Simulation summary

Task: estimate the PBEsol result for diffusion of the pair of substitutional S and a vacancy on Si sites along the coincidence interface of C54 TiSi2(001) with N-terminated wurtzite AlN(000-1) (surface meshes matched 4:9, azimuthal rotation 0.1°, epitaxial strains in AlN of 2.5% and 1.9%, Miller indices for a < b < c) (remark: the same calculation in r2SCAN missed its lab check; an idealized interface).
Answer: segregation energy from the same defect in bulk TiSi2 (negative if bound) -2.07 eV

Q: What does r²SCAN give for diffusion of the interstitial H along the coincidence interface of C54 TiSi2(001) with Si-terminated 3C-SiC(111) (surface meshes matched 3:7, azimuthal rotation 10.7°, epitaxial strains in SiC of 1.6% and 1%, Miller indices for a < b < c) (remark: this method missed its lab check; an idealized interface)?
A: The segregation energy from the same defect in bulk TiSi2 (negative if bound) is -0.29 eV.

Q: What does r²SCAN give for diffusion of the pair of substitutional Cl and a vacancy on Ti sites along the (131) twin boundary in C54 TiSi2 (cell setting with a < b < c) (remark: not checked against measurements; may depend on the cell's width; the defect's lowest form includes an antisite, and might come apart)?
A: The segregation energy from the same defect in bulk TiSi2 (negative if bound) is -2.00 eV.